Al3GeP2 (space group I-4m2), (100) surface | PBEsol | surface energy per unit area: 0.89 J m-2